Simulation summary

diamond (C), V_C-Be_C, net charge -2, S = 1 spin state, roughly trigonal (C_3v)
functional: r2SCAN on HSE06 geometries
remark: such values missed their lab check; not corrected for spin contamination
axial ZFS DSS from the spin-spin interaction alone: 2813 MHz
magnitude of the transverse zero-field splitting from dipolar spin-spin coupling alone: 0.00 MHz

MgO in Fm-3m, N on O's site next to Na on Mg's site, charge 0, spin 1, about C2v symmetry
functional: DD-PBE0 on HSE06 geometries
remark: such values missed their lab check; not corrected for spin contamination; values under 150 MHz may be the supercell's
axial ZFS DSS from the spin-spin interaction alone: 42888 MHz
magnitude of the transverse zero-field splitting from dipolar spin-spin coupling alone: 34 MHz

4H-SiC, Mg_Si-Ga_Si, 4H host, one h and one k site of the Si sublattice, 0 charge state, spin-3/2, near-Cs symmetry
functional: HSE06
remark: such values missed their lab check; not corrected for spin contamination; values under 150 MHz may be the supercell's
axial ZFS DSS from the spin-spin interaction alone: -268 MHz
magnitude of the transverse zero-field splitting from dipolar spin-spin coupling alone: 1 MHz

α-Al2O3 in R-3c, C on O's site next to Y on Al's site, charge 0, spin 1, about C1 symmetry
functional: HSE06
remark: such values missed their lab check; not corrected for spin contamination; values under 150 MHz may be the supercell's
axial ZFS DSS from the spin-spin interaction alone: 21410 MHz
magnitude of the transverse zero-field splitting from dipolar spin-spin coupling alone: 111 MHz